{"compound": "otherwise H-covered Si(001)-2×1, with its top layer of Ge", "system": "band of the wag of BH2 bonded to two Ge (one mode per cell) at the reacting site after the step B2H6(g) → BH3* + BH3(g) (at the two atoms of one dimer (bare Ge and bare Ge)), 2.4 nm² cell", "method": "rev-vdW-DF2", "remark": "not checked against measurements; the product may have lower forms", "infrared intensity (per cell, field normal to the surface) [km/mol]": 1.0}
{"compound": "a-HfO₂ surface at a coverage of 6.7 OH/nm²", "system": "band of the Hf-O stretch of OH bonded to two Hf (the higher in wavenumber of 2 such; 2 modes per cell) at the reacting site after the step O-HfCl3* + H2O → O-HfCl2(OH)* + HCl (earlier: HfCl4 binds at O-H and loses Cl as HCl), slab model with a cell area of 1.2 nm²", "method": "rev-vdW-DF2", "remark": "not checked against measurements; one small patch, and a learned potential made the glass; the product may have lower forms; less sure, as it couples to atoms that were held", "infrared intensity (per cell, field normal to the surface) [km/mol]": 20}
{"compound": "a-InGaZnO₄ surface at a coverage of 6.9 OH/nm²", "system": "band of the skeletal bend at Si bonded to Cl, two O and Si (mixed with the symmetric Si-Cl stretch of Cl bonded to Si; one mode per cell) at the reacting site after the step O-Si(SiCl3)Cl2* + H2O → O-Si(SiCl3)Cl(OH)* + HCl (earlier: Si2Cl6 binds at O-H and loses Cl as HCl; SiCl3 = trichlorosilyl), slab model with a cell area of 1.2 nm²", "method": "r²SCAN+rVV10", "remark": "not checked against measurements; one small patch, and a learned potential made the glass; the product may have lower forms", "infrared intensity (per cell, field normal to the surface) [km/mol]": 7.0}
{"compound": "a-SiO₂ surface at a coverage of 4.1 OH/nm²", "system": "band of the bend of OH bonded to Si (the 2nd highest in wavenumber of 3 such; one mode per cell) at the reacting site before the step O-H* + SiH3(NiPr2) → O-SiH3* + HNiPr2, slab model with a cell area of 1.5 nm²", "method": "r²SCAN+rVV10", "remark": "not checked against measurements; one small patch, and a learned potential made the glass", "infrared intensity (per cell, field normal to the surface) [km/mol]": 13}
{"compound": "θ_O = 0.5 ML on Mo(110), threefold hollow sites, (2×1)", "system": "band of the in-plane vibration of H bonded to three Mo (mixed with the up-and-down vibration of H bonded to three Mo; the higher in wavenumber of 2 such; one mode per cell) at the reacting site after the step H2O → OH* + H* (H2O dissociates at a bond to H), slab model with a cell area of 1.1 nm²", "method": "r²SCAN+rVV10", "remark": "not checked against measurements; the product may have lower forms", "infrared intensity (per cell, field normal to the surface) [km/mol]": 1.0}
{"compound": "pristine Ru(0001) slab", "system": "band of the rock of CH3 bonded to N (the highest in wavenumber of 3 such; one mode per cell) at the reacting site before the step NMe2* → NMe* + CH3* (earlier: NMe2 is adsorbed alone), slab model with a cell area of 1.0 nm²", "method": "PBEsol", "remark": "not checked against measurements", "infrared intensity (per cell, field normal to the surface) [km/mol]": 3.3}
{"compound": "hydrogen-terminated germanium (100)-(2×1) with one hydrogen atom at each end of every dimer", "system": "band of the skeletal bend at N bonded to two C and Hf (mixed with the skeletal bend at Hf bonded to Ge and three N; the higher in wavenumber of 2 such; one mode per cell) at the reacting site after the step Ge-H* + Hf(NEtMe)4 → Ge-Hf(NEtMe)3* + HNEtMe, slab model with a cell area of 1.3 nm²", "method": "r²SCAN+rVV10", "remark": "not checked against measurements; the product may have lower forms", "infrared intensity (per cell, field normal to the surface) [km/mol]": 1.0}